Simulation summary

compound; space group; case; method; remark; result; lab value
tetragonal Nb4Ta3N7; I4/mmm; Bi substitutional on Nb (Bi_Nb) (site 1 of 2), 25% Bi substitution; DFT-r2SCAN; -; density of states within about 0.4 eV of the Fermi level 0.391 states/eV per atom; -
monoclinic Cu2Au6Ag2Mn; C2/m; -; DFT-PBEsol; -; volume 15.7 Å³/atom; -
tetragonal WNbTa4; P4/mmm; -; r2SCAN+SOC; -; volume 17.6 Å³/atom; -
hexagonal Ru3V; P63/mmc; -; BLYP; doubtful: it includes the strain energy of another functional's geometry; energy of formation -0.09 eV/atom; -
orthorhombic AuPtCa2; Amm2; (0 1 0) surface, 5.8-Å-thick slab; DFT-PBEsol; -; surface energy 1.01 J/m2; -
CaCr2Se4; P2/m; neutral H interstitial, 28-atom cell; DFT-PBEsol; doubtful: the moment doesn't fit the electron count, so bands are partly filled on this k-mesh; "calculated widest gap near the Fermi level 0.371 eV; calculated gap between filled and empty levels 0.000 eV"; -
tetragonal Ag2YSi2; I4/mmm; neutral Si interstitial (Si_i), 25-atom simulation cell, with respect to the elemental phases; MS-PBEl; doubtful: it includes the strain energy of another functional's geometry; defect formation energy 3.59 eV; -
Heusler HfPd2Sn; Fm-3m; (110) surface, 6.9 Å film; DFT-HSE06; -; work function 4.31 eV; -
pilsenite (Bi4Te3); R-3m; Lu substituting for Bi (3-fold site), 1 in 16; optB88-vdW; doubtful: it includes the strain energy of another functional's geometry; substitution energy -0.55 eV; -
monoclinic Hf5ScN6; C2/m; neutral N-site vacancy (V_N) (site 1 of 2), 36-atom simulation cell, with respect to the elemental phases; DFT-HSE06; doubtful: it includes the strain energy of another functional's geometry; defect formation energy 3.43 eV; -
monoclinic Zr2Hf3S4Se6; Cm; -; rVV10; -; "hole mass (harmonic mean over directions) 0.581 m_e; shear modulus (Hill average) 23.28 GPa; Young's modulus (Hill average) 57.56 GPa; Poisson's ratio (Hill average) 0.236"; -
double perovskite YSr2SbO6; -; (0 1 0) surface, 11.7-Å-thick slab; HISS+SOC; -; calculated band gap 4.61 eV; -
monoclinic ZrCaAsPO8; Cm; -; DFT (LDA); doubtful: it includes the strain energy of another functional's geometry; energy of mixing from CaZrP2O8 and CaZrAs2O8 in the C2/m structure 4.504 meV/atom; -
ScI3; R-3; sheet, 4 layers; WC; -; ionization energy 6.22 eV; -
tetragonal Ni3La2MgSb4; P-4m2; neutral Mg-on-Sb antisite (Mg_Sb) (site 3 of 3), 30-atom supercell; MS-B86bl; -; density of states within about 0.4 eV of the Fermi level 0.402 states/eV per atom; -
Ni2Pt; -; (001)-oriented slab, ≈11 Å thick, Ni → Fe substitution at the outermost Ni sites; DFT-HSE06; doubtful: the cells may be in different spin or electronic states, so their differences needn't come from the stated change; work function 4.75 eV; -
tetragonal InAgS2; -; Na substitutional on Ag (Na_Ag), 10% Na substitution; WC; -; "calculated widest gap near the Fermi level 0.471 eV; calculated gap between filled and empty levels 0.471 eV"; undoped InAgS2 (chalcopyrite, I-42d): band gap 1.9 eV
monoclinic Zr3Hf4C7; Cm; Si substitutional on C (Si_C) (site 4 of 7), substituted fraction x = 1/21; DFT-HSE06; -; density of states within about 0.4 eV of the Fermi level 0.124 states/eV per atom; -
trigonal MnScGe; P31m; neutral Sc-on-Mn antisite (Sc_Mn), 27-atom supercell; HSE12s; -; "density of states within about 0.4 eV of the Fermi level 0.346 states/eV per atom; spin polarisation near the Fermi level -75.11 %; net spin moment of the cell 29.59 μB; largest spin moment on one atom 4.275 μB"; -
trigonal Ga2BP3; P3m1; neutral Ga-site vacancy (V_Ga) (site 4 of 4), 48-atom simulation cell, with respect to the elemental phases; DFT (LDA); doubtful: it includes the strain energy of another functional's geometry; defect formation energy 3.32 eV; -
Cu3Au-type InPt3; -; Sn substitutional on Pt (Sn_Pt), substituted fraction x = 1/24; r2SCAN+rVV10+SOC; doubtful; substitution energy -0.44 eV; -
monoclinic Mn2Sr2BaSi4O14; C2; neutral Si-site vacancy (V_Si) (site 2 of 2), 46-atom supercell; r2SCAN+rVV10; -; "net spin moment of the cell 14 μB; largest spin moment on one atom 3.385 μB"; -
tetragonal Ni2SrSb2; P4/nmm; -; PET-OMat-S (machine-learned potential); -; volume 20.9 Å³/atom; -
Sn3Br2I4; P-3m1; In substituting for Sn (next to 3 Br and 3 I), 1 in 12; TM; doubtful: it includes the strain energy of another functional's geometry; substitution energy 0.52 eV; -
tetragonal AgCa2; I4/mmm; (1 0 0) surface, 3.7-Å-thick slab; DFT-HSE06; -; work function 3.28 eV; -
tetragonal VTlK2Se4; I-42m; -; AM05; doubtful: it includes the strain energy of another functional's geometry; energy of formation -0.91 eV/atom; -
orthorhombic Nb3SiN; Cmcm; (1 1 0) surface, 12.5-Å-thick slab; DFT-PBEsol; -; density of states within about 0.2 eV of the Fermi level 0.625 states/eV per atom; -
hexagonal AlNb4C2As; P-6m2; neutral Al-on-As antisite (Al_As), 32-atom simulation cell, with respect to the elemental phases; optB86b-vdW; doubtful: it includes the strain energy of another functional's geometry; defect formation energy 1.05 eV; -
Al2SiTe; I-42d; -; DFT-PBEsol; without LO-TO splitting; top optical phonon 464 cm-1; -
C11b Cr2Al; I4/mmm; -; HISS; -; density of states within about 0.4 eV of the Fermi level 0.404 states/eV per atom; -
Y5Sc3Sb8; R-3m; neutral Sb vacancy (next to 3 Sc and 3 Y), 32-atom cell, from the pure elements; r2SCAN+SOC; doubtful: it includes the strain energy of another functional's geometry; defect formation energy 3.43 eV; -
CaRuZn; C2/m; Mg substituting for Ca, 1 in 12; DFT-r2SCAN; -; density of states within about 0.4 eV of the Fermi level 0.561 states/eV per atom; -